Computed values

In the lab, MgO (Fm-3m) shows a surface energy of 1.2 J/m² (298 K). When a wurtzite MgO(10-10) slab [#186] (8.6 Å thin film) is calculated with LDA (remark: doubtful: it includes the strain energy of another functional's geometry), the surface energy per unit area is 1.5 J m⁻².

We ran PBE on a tetragonal HfO3Sr(100) slab (11.6 Å thin film) and found that its surface energy per unit area is 1.2 J m⁻².

When the (001) surface of α-MoSi2 [I4/mmm] (7.8 Å film) is calculated with PBE (remark: doubtful: it includes the strain energy of another functional's geometry), the surface energy per unit area is 2.3 J m⁻².

We ran rSCAN on the (11-20) surface of HgZnSSe [P3m1] (6.1 Å film) (remark: doubtful: it includes the strain energy of another functional's geometry) and found that its surface energy per unit area is 0.3 J m⁻².

When a w-BN(10-10) slab [#186] (11.0 Å thin film) is calculated with PBE (remark: doubtful: it includes the strain energy of another functional's geometry), the surface energy per unit area is 2.0 J m⁻².

When a BiS2(001) slab [#12] (22.0 Å thin film) is calculated with PW91, the surface energy per unit area is 0.1 J m⁻².

When the (010) surface of LaYO3 [P21/m] (3.7 Å film) is calculated with LDA, the surface energy per unit area is 1.2 J m⁻².

We ran PET-OMat-S (machine-learned potential) on a NiPdSi2(001) slab [#11] (11.8 Å thin film) and found that its surface energy per unit area is 1.4 J m⁻².

We ran MACE-MPA-0 (machine-learned potential) on the (010) surface of IrPtO4 [Cmmm] (6.5 Å film) and found that its surface energy per unit area is 1.1 J m⁻².

When an ordered Ga0.5Al0.5N(11-20) slab [#156] (7.9 Å thin film) is calculated with PBEsol, the surface energy per unit area is 2.2 J m⁻².

When a Cd3SSe2(010) slab [#36] (11.0 Å thin film) is calculated with MACE-MPA-0 (machine-learned potential), the surface energy per unit area is 0.2 J m⁻².

When an ordered ZnS0.25Se0.75(11-20) slab [#160] (7.9 Å thin film) is calculated with SevenNet-l3i5+D3(BJ) (machine-learned potential), the surface energy per unit area is 0.6 J m⁻².

We ran PET-OMat-S (machine-learned potential) on a ullmannite-type PdSbSe(001) slab (6.3 Å thin film) and found that its surface energy per unit area is 0.4 J m⁻².

We ran PW91 on a hcp Ru(11-20) slab [#194] (9.5 Å thin film) (remark: doubtful: it includes the strain energy of another functional's geometry) and found that its surface energy per unit area is 3.4 J m⁻².

Experiment gives GaP (F-43m) a surface energy of 2 J/m² (single crystal, (111) face, indentation bend fracture). When a wurtzite GaP(11-20) slab (7.7 Å thin film) is calculated with LDA (remark: doubtful: it includes the strain energy of another functional's geometry), the surface energy per unit area is 0.9 J m⁻².

When an ordered PdGe0.5Si0.5(100) slab [#31] (8.7 Å thin film) is calculated with PET-OMAD-S (machine-learned potential), the surface energy per unit area is 1.4 J m⁻².

When a Bi2O2S(100) slab [#139] (3.8 Å thin film) is calculated with PBEsol, the surface energy per unit area is 0.4 J m⁻².

When a FeNi2Ti2Zr(010) slab [#11] (6.2 Å thin film) is calculated with PBE (remark: doubtful: it includes the strain energy of another functional's geometry), the surface energy per unit area is 2.0 J m⁻².

We ran PBEsol on a Ce2NiSi3(11-20) slab [#187] (6.0 Å thin film) and found that its surface energy per unit area is 1.6 J m⁻².

We ran LDA on the (100) surface of C54 TiSi2 [Fddd] (4.7 Å film) and found that its surface energy per unit area is 2.3 J m⁻².

We ran PBEsol on an ordered AlP0.2As0.8(010) slab [#8] (6.0 Å thin film) and found that its surface energy per unit area is 0.9 J m⁻².

We ran PBE on the (11-20) surface of AgCuI2 [P3m1] (8.6 Å film) (remark: doubtful: it includes the strain energy of another functional's geometry) and found that its surface energy per unit area is 0.0 J m⁻².

When an AsNb6P5(010) slab [#44] (10.1 Å thin film) is calculated with PBEsol, the surface energy per unit area is 3.1 J m⁻².

When an Ir3Rh(100) slab [#139] (3.8 Å thin film) is calculated with PBEsol, the surface energy per unit area is 3.2 J m⁻².

We ran PBE on the (100) surface of In2Al3P5 [Imm2] (4.0 Å film) (remark: doubtful: it includes the strain energy of another functional's geometry) and found that its surface energy per unit area is 0.6 J m⁻².

We ran PBE on an ordered NbAs0.5P0.5(100) slab [#44] (10.1 Å thin film) (remark: doubtful: it includes the strain energy of another functional's geometry) and found that its surface energy per unit area is 2.4 J m⁻².

When a S4SnTi(110) slab [#74] (10.2 Å thin film) is calculated with MACE-MPA-0 (machine-learned potential), the surface energy per unit area is 0.3 J m⁻².

We ran LDA on a MgPbSeTe(11-20) slab [#160] (8.5 Å thin film) (remark: doubtful: it includes the strain energy of another functional's geometry) and found that its surface energy per unit area is 0.5 J m⁻².

We ran MACE-MPA-0 (machine-learned potential) on an Al2AsN(010) slab [#8] (5.4 Å thin film) and found that its surface energy per unit area is 0.7 J m⁻².

We ran CHGNet 0.3.0 (machine-learned potential) on an ordered Sn0.5Ge0.5O2(100) slab [#113] (6.9 Å thin film) and found that its surface energy per unit area is 0.7 J m⁻².

When an ilmenite CdO3Ti(10-11) slab (8.7 Å thin film) is calculated with r²SCAN, the surface energy per unit area is 1.2 J m⁻².

When the (10-10) surface of AlCu [R-3m] (4.8 Å film) is calculated with PET-MAD-S 1.6 (machine-learned potential), the surface energy per unit area is 1.2 J m⁻².